Calculated properties

crystal  symmetry  system  functional  remark  highest phonon wavenumber at q = 0 (without LO–TO splitting) [1/cm]
CuAu-ordered CuAlSe2  P-4m2  +0.8% uniaxial strain along [110]  rVV10  without LO-TO splitting  352
In6PAs4Sb  P3m1  -  r2SCAN  without LO-TO splitting  310
Hg3Ag  Cmmm  -  PET-OMat-S (machine-learned potential)  without LO-TO splitting  119
SrRh2B2N  I4/mmm  P = 5 GPa  PET-OMat-S (machine-learned potential)  without LO-TO splitting  1171
In4S2Te3Se  P1  -2% biaxial strain in the (010) plane  PBEsol  without LO-TO splitting  325
SrRhFeB2  I-4m2  -  SevenNet-l3i5 (machine-learned potential)  without LO-TO splitting  526
Ta2BP  P6_3/mmc  -  PBEsol  without LO-TO splitting  666
hexagonal close-packed Ir  -  (11-20)-plane biaxial strain: +2.4%  HSE06  without LO-TO splitting  157
Y2VBiO8  I-4m2  -  PBEsol  without LO-TO splitting  862
TiMo2Se6  P3m1  -  HSE06+D3(BJ)  without LO-TO splitting  381
NiAgAl2  R3m  -  r2SCAN  without LO-TO splitting  357
In3BP3Sb  Amm2  -  r2SCAN  without LO-TO splitting  582